DFT results

LC-ωPBE-D3(BJ)/SMD//B3LYP-D4 gives the aqueous cleavage of the Si-N bond of Si(NHSiH3)2(NH2)-NH2 (a cluster model of silicon nitride) by OH⁻ with N(CH3)4⁺ (3 further explicit waters, etchant at 1 mol/L, its parts already together, associative path) (remark: this method missed its lab check; the change with temperature is unreliable; ωB97M-V's Si-N barriers are far below those from measured etch rates) a log10 of the Eyring rate constant per bond (s⁻¹) at 80 °C and 1 M preassociated etchant of 3.6.

DFT-HSE06 gives an Ir_Al center in AlN (charge 0, spin 1, about C3v symmetry, nucleus: Al with 4 N at 1.89 to 1.90 Å, 5.4 Å from the atom with the most spin, mean of 3 alike) (remark: the isotropic part lacks core polarization) a ²⁷Al principal hyperfine constant Aii (smallest in magnitude) of 0.24 MHz, a ²⁷Al principal hyperfine constant Aii (middle in magnitude) of 0.27 MHz and a largest-magnitude principal component of A(²⁷Al) of 0.64 MHz.

DFT-r2SCAN predicts that interstitial N at the I2 stacking fault on (0001) in Os [P63/mmc] (remark: not checked against measurements) has a defect–fault interaction energy at the energetically preferred fault site, negative if attractive of -1.418 eV.

DFT-HSE06 predicts that N_i-Ti_Hf in monoclinic HfO2 (total magnetic moment 0 μB for q = -1 and 1 μB for q = -2, metastable configuration at q = -2) (remark: one charge is never the lowest (negative U); such values missed their lab check) has a ΔE_rel at q = -1, initial geometry q = -2 of 1.10 eV and a ΔE_rel at q = -2, initial geometry q = -1 of 1.02 eV.

harmonic transition-state theory on r2SCAN+rVV10//rev-vdW-DF2 gives the reaction MoH2Cp2* + O* → MoH2(cyclo[CCHCHCHCH])(Cp)* + OH* on Mo(321) precovered with 10.8 O per nm² (1.67 nm² cell) (remark: the same calculation in rev-vdW-DF2 missed its lab check on clean surfaces' barriers; an adsorbate's ring lies on the surface, and has nearly left its metal; an adsorbed state may be short-lived; it may split as it lands; the barrier may be far too high, as the path may not begin at the reactant's lowest pose; may be too fast, as any rise to the separated fragments isn't counted) a log10 of the forward rate constant in site⁻¹ s⁻¹ at 200 °C and unit coverages of -9.8, a log10 of the forward rate constant in site⁻¹ s⁻¹ at 300 °C and unit coverages of -5.8 and a log10 of the forward rate constant in site⁻¹ s⁻¹ at 400 °C and unit coverages of -2.9.

HSE06-D3(BJ)//r2SCAN+rVV10 predicts that the ligand transfer F* + AlCl(CH3)2 → Cl* + AlF(CH3)2, which hands Cl to a top Al atom (originally bonded to 5 F) on α-AlF3(11-20) (1.39 nm² cell) (remark: not checked against measurements) has a lowest bound-state energy found, referenced to the separated reactants of -2.31 eV and a reaction energy from the most stable bound state found to the separated products of 2.34 eV.

LDA on PBEsol geometries gives non-crystalline Ni36Al54O10 (liquid-quenched) (remark: its elements have begun to separate, so it may depend on the cell's size; a learned potential made the glass) a Fermi-level density of states of 0.33 states/(eV atom).

DFT-HSE06 gives Ti on Hf's site in a stack of monoclinic HfO2(001) between Ti3AlC(001) electrodes (8.4 Å from the electrode's outer plane at interface 2, in the monoclinic HfO2, at a site bonded to 7 O, 7.5×10¹³ per cm²) (remark: one site in one model; includes a false magnetism of the electrode) a q at EF of the electrode of -1 e, a Bader charge transfer from defect to electrode, in electrons gained by the electrode of -0.21, a nearest-neighbor distance of the Ti atom, to O of 2.010 Å and an atoms-in-molecules (AIM) net charge on the titanium atom of 2.10 e.

PBE0-D3(BJ)/SMD//B3LYP-D4 gives NH3-promoted Si–N hydrolysis of the silicon nitride model cluster SiH(OH)2-NHSiH3 in water (associative pathway, 3 additional explicit waters, etchant concentration 1 mol/L) (remark: this method missed its lab check; ωB97M-V's Si-N barriers are far below those from measured etch rates) a Gibbs free energy barrier at 25 °C (largest rise from the reactants or any preceding minimum) of 50.2 kJ mol⁻¹ and a log10 of the pseudo-first-order Eyring rate constant per bond in s⁻¹ at 25 °C and 1 mol/L etchant of 4.0.

HSE06 + one-dimensional multiphonon theory predicts that Sn_In-N_O in ZnGaInO4 [P2/m] (ordered cation sublattice, In site [6 O, avg. 2.19 Å] and O site [1 Ga + 3 In, avg. 2.15 Å], net moment 1 μB (charge +1) and 0 μB (charge 0)) (remark: the pair isn't bound at some charges; such values missed their lab check badly, and real capture can be far faster) has a direct multiphonon hole capture cross-section at 300 K, charge state 0 of 6.4e-15 cm², a direct multiphonon hole capture cross-section at 150 K, charge state 0 of 1e-14 cm², a direct multiphonon hole capture cross-section at 450 K, charge state 0 of 4.5e-15 cm², a nonradiative hole capture coefficient at 300 K, direct multiphonon emission, for a centre initially in charge state 0 of 5.2e-08 cm³/s and an Ea of the hole-capture cross-section σp(T) around 300 K (initial charge state q = 0) of -0.02 eV.

DFT-r2SCAN gives GaAs (space group F-43m) doped with 3.4×10²⁰ cm⁻³ Hg occupying 1.56% of the Ga sublattice (periodic neutral impurities, r2SCAN lattice of the undoped host) a mean normal strain (εxx + εyy + εzz)/3 on freeing the cell of 0.110 % and a (Δa/a)/N_dopant of 3.22 Å^3.

DFT-r2SCAN gives Ge on C's site in WC [P-6m2] a q_Bader(Ge) of -0.47 e, a magnetic moment on the Ge atom of 0 Bohr magnetons, a trace of the relaxation volume tensor of 11.5 Å^3, a nearest Ge–W separation of 2.34 Å and a nearest Ge–C separation of 2.85 Å.